DFT results

At the hybrid DFT (HSE06) level, La7In (Fm-3m) shows a computed band gap of 0.00 eV.
At the DFT-PBEsol level, intermetallic Ta$_2$NbV$_3$Mn$_6$ (Cmmm) (+1% biaxial strain in the (010) plane) shows a computed band gap of 0.00 eV.
At the HISS level, the titanium manganese telluride TiMnTe$_4$ (P$\bar{3}$m1) (at 2 GPa) shows a computed band gap of 0.00 eV.
According to hybrid DFT (HSE06), intermetallic LaIrIn$_2$ (Cmcm) has a computed band gap of 0.00 eV.
At the hybrid DFT (HSE06) level, intermetallic HfNb$_2$Mo$_3$ (Cmmm) shows a computed band gap of 0.00 eV.
At the hybrid DFT (HSE06) level, the silver silicide Ag$_2$Si (R$\bar{3}$m) (on the lattice of Li2Si) shows a computed band gap of 0.00 eV.
At the hybrid DFT (HSE06) level, the strontium silver magnesium phosphide Sr$_3$Ag$_2$Mg$_2$P$_4$ (P$\bar{3}$m1) (+2% biaxial strain in the (10-10) plane) shows a computed band gap of 0.70 eV.
According to DD-r2SCANH, ZrHfGe$_2$O$_8$ (I$\bar{4}$m2) (+0.8% biaxial strain in the (100) plane) has a computed band gap of 7.30 eV.
At the r2SCANh level, the scandium cadmium aluminum oxide ScCd$_3$AlO$_6$ (R3m) (at 4 GPa) shows a computed band gap of 1.86 eV.
At the DFT (LDA) level, the sodium tantalum bismuth oxide Na$_2$TaBiO$_6$ (R3) shows a computed band gap of 1.41 eV.
At the hybrid DFT (HSE06) level, the potassium thorium tin sulfide K$_2$ThSnS$_4$ (P2/m) shows a computed band gap of 2.01 eV.
According to GLLB-SC, the magnesium cadmium sulfide MgCd$_2$S$_3$ (P3m1) has a computed band gap of 3.11 eV.
According to OFR2, ZrTi3Te8 (R-3m) (-1.5% uniaxial strain along [1-100], other dimensions held) has a computed band gap of 0.00 eV.
According to hybrid DFT (HSE06), ordered Y$_2$Mg$_{0.5}$Zn$_{0.5}$ (P4/mmm) has a computed band gap of 0.00 eV.
At the hybrid DFT (HSE06) level, the scandium silicide Sc$_3$Si$_2$ (P4/mbm) shows a computed band gap of 0.00 eV.
At the hybrid DFT (HSE06) level, ruthenium(III) oxide (R$\bar{3}$c) (remark: doubtful) shows a computed band gap of 0.63 eV.
At the PBEsol+DMFT level, the hafnium zirconium titanium telluride HfZrTiTe$_6$ (P3m1) shows a computed band gap of 0.00 eV.
In the lab, In2O3 (R-3c) shows an optical gap of 3.7 eV (corundum (α)). At the HSEsol level, corundum-type indium oxide (R$\bar{3}$c) shows a computed band gap of 2.85 eV.
At the HISS level, SnGeSeTe (R3m) (+1.5% biaxial strain in the (0001) plane) shows a computed band gap of 0.84 eV.
At the hybrid DFT (HSE06) level, the niobium zirconium tantalum germanide NbZrTa$_2$Ge$_2$ (I4mm) shows a computed band gap of 0.00 eV.
At the HLE17 level, BeCdGeS3O (P1, triclinic) ((010) in-plane biaxial strain of +2%, no out-of-plane cell relaxation) shows a computed band gap of 2.28 eV.
According to DFT (r2SCAN), KBrCl2 (P63/mmc) has a computed band gap of 2.68 eV.
According to HISS+SOC, intermetallic Ti$_2$Pt (I4/mmm) has a computed band gap of 0.00 eV.
At the DFT (LDA) level, molybdenum dichloride dioxide (Pmc2$_1$) shows a computed band gap of 1.97 eV.